Simulation summary

HfNbMo (I4mm) was studied in r2SCAN meta-GGA, where its mean Bader charge (Hf) equals 0.90 e, its mean Bader charge (Nb) equals 0.06 e and its mean Bader charge (Mo) equals -0.95 e.
Within r2SCAN meta-GGA, BaMgAg2Ga (Imm2) is found to have a mean Bader charge (Ba) of 1.23 e, a mean Bader charge (Mg) of 1.38 e, a mean Bader charge (Ag) of -0.85 e and a mean Bader charge (Ga) of -0.91 e.
C9H9Cl3 (P-1) was studied in r2SCAN+rVV10, where its mean Bader charge (C) equals 0.04 e, its mean Bader charge (H) equals 0.05 e and its mean Bader charge (Cl) equals -0.25 e.
HgGaSeBr (P3m1) was studied in r2SCAN+rVV10, where its mean Bader charge (Hg) equals 0.02 e, its mean Bader charge (Ga) equals 1.15 e, its mean Bader charge (Se) equals -0.70 e and its mean Bader charge (Br) equals -0.47 e.
Within r2SCAN+rVV10, C8H32N4O16P4 (P-1) is found to have a mean Bader charge (C) of 0.29 e, a mean Bader charge (H) of 0.33 e, a mean Bader charge (P) of 3.85 e, a mean Bader charge (O) of -1.49 e and a mean Bader charge (N) of -1.15 e.
hydrogen (H) (P63/mmc) was studied in r2SCAN+rVV10, where its mean Bader charge (H) equals 0.00 e.
Ca3Cu2Ge4 (C2/m) was studied in r2SCAN meta-GGA, where its mean Bader charge (Ca) equals 1.42 e, its mean Bader charge (Cu) equals -0.46 e and its mean Bader charge (Ge) equals -0.83 e.
KNa4CuO2Se (P4/mmm) was studied in r2SCAN meta-GGA, where its mean Bader charge (K) equals 0.75 e, its mean Bader charge (Na) equals 0.84 e, its mean Bader charge (Cu) equals 0.28 e, its mean Bader charge (O) equals -1.40 e and its mean Bader charge (Se) equals -1.60 e.
Within r2SCAN meta-GGA, Pd3CuAl2 (P4/mmm) is found to have a mean Bader charge (Pd) of -1.32 e, a mean Bader charge (Cu) of 0.16 e and a mean Bader charge (Al) of 1.90 e.
Ta4Nb5W (P4/mmm) was studied in r2SCAN meta-GGA, where its mean Bader charge (Ta) equals -0.09 e, its mean Bader charge (Nb) equals 0.22 e and its mean Bader charge (W) equals -0.77 e.
BiInSn2Te4 (I-4m2) was studied in r2SCAN+rVV10, where its mean Bader charge (Bi) equals 0.59 e, its mean Bader charge (In) equals 0.61 e, its mean Bader charge (Sn) equals 0.67 e and its mean Bader charge (Te) equals -0.63 e.
Within r2SCAN+rVV10, Y3AlTe (C2/m) is found to have a mean Bader charge (Y) of 1.30 e, a mean Bader charge (Al) of -2.19 e and a mean Bader charge (Te) of -1.72 e.
Within r2SCAN meta-GGA, MoFe5 (F-43m) is found to have a mean Bader charge (Mo) of 0.44 e and a mean Bader charge (Fe) of -0.09 e.
C15H17NO2 (P21) was studied in r2SCAN+rVV10, where its mean Bader charge (C) equals 0.19 e, its mean Bader charge (H) equals 0.04 e, its mean Bader charge (O) equals -1.17 e and its mean Bader charge (N) equals -1.33 e.
Within r2SCAN+rVV10, RbAgCu2Br4 (I222) is found to have a mean Bader charge (Rb) of 0.84 e, a mean Bader charge (Ag) of 0.48 e, a mean Bader charge (Cu) of 0.45 e and a mean Bader charge (Br) of -0.56 e.
Within r2SCAN meta-GGA, La3Zn4Si4 (Immm) is found to have a mean Bader charge (La) of 1.44 e, a mean Bader charge (Zn) of -0.21 e and a mean Bader charge (Si) of -0.87 e.